First-principles data

formula  symmetry  case  experiment  method  remark  result
V$_{3}$Se$_{4}$  C2/m, no. 12  spin-restricted  -  vdW-DF-cx  doubtful: it includes the strain energy of another functional's geometry  energy relative to the ferromagnetic start 94.71 meV per V atom
Na$_{6}$CTe  Pmmm, no. 47  -  -  PBEsol  -  lattice constant a 5.009 Å; lattice constant b 5.594 Å; lattice constant c 8.977 Å; density 1.832 g/cm³; mean distance to the nearest neighbour 2.639 Å
Cd$_{8}$S$_{3}$Te$_{5}$  P3m1, no. 156  [0001] axis strained uniaxially by +1%  -  Stillinger-Weber (force field)  -  energy relative to the unstrained cell 0.695 meV/atom; uniaxial stress, positive in tension 0.734 GPa
Pd3Cu3Sn2  R-3m  at 16 GPa  -  PBE  -  volume 14.1 Å³/atom
rutile titanium dioxide  P4$_{2}$/mnm, no. 136  -2.4% strain along the [001] axis, no transverse cell relaxation  unstrained TiO2 (rutile, P42/mnm): smallest direct gap = 3.2 eV  GFN1-xTB (tight binding)  -  calculated smallest direct gap 1.527 eV
Mo$_{2}$WNbSe$_{8}$  P3m1, no. 156  external pressure of 6 GPa  -  LDA  -  density of states within about 0.4 eV of the Fermi level 0.212 states/eV per atom
CdZn4S5  R3m  -  -  PBEsol  -  hole mass (harmonic mean over directions) 0.508 m_e
TiTaNbC3  P3m1  -  -  PBEsol  -  density of states within about 0.4 eV of the Fermi level 0.318 states/eV per atom
cubic LaAlO3  Pm-3m  -0.8% biaxial strain in the (001) plane  unstrained LaAlO3 (perovskite): band gap = 5.6 eV (d-state bandgap)  GW (G₀W₀@PBE)  -  calculated band gap 4.71 eV
Sr2HfFeO6  Fm-3m  -  -  AM05  -  density of states within about 0.2 eV of the Fermi level 0.375 states/eV per atom; spin polarisation near the Fermi level -99.99 %; largest spin moment on one atom 1.583 μB
Ca$_{3}$SiTe  P3m1, no. 156  fixed Ca$_{3}$SiSe cell  -  r2SCAN  -  mean distance to the nearest neighbour 3.023 Å; mean distance from the Te site to its 7 nearest neighbours 3.292 Å
MoNbS$_{3}$Se  P3m1, no. 156  external pressure of 6 GPa  -  LDA (VWN)  doubtful  density of states within about 0.4 eV of the Fermi level 0.359 states/eV per atom